CHNH2* → CHNH* + H* on the Si-terminated Mo5Si3(110) surface | harmonic transition-state theory on optB88-vdW//rev-vdW-DF2 (remark: the same calculation in rev-vdW-DF2 missed its lab check on barriers) | log₁₀ of the forward rate constant kf (s⁻¹) at 200 °C: 2.3 | log₁₀ of the forward rate constant kf (s⁻¹) at 300 °C: 4.3 | log₁₀ of the forward rate constant kf (s⁻¹) at 400 °C: 5.7 | log10 of the reverse rate constant in s⁻¹ at 300 °C, per site at unit coverages: -0.7
Ta2C (space group P-3m1), Cd on C's site, rich limits set by the pure elements or spontaneous vacancies, ignoring other compounds | RPBE on r2SCAN geometries (remark: not checked against measurements) | Cd impurity formation energy in the Ta-rich limit, referenced to bulk Cd: 7.50 eV | Cd impurity formation energy in the C-rich limit, referenced to bulk Cd: 9.48 eV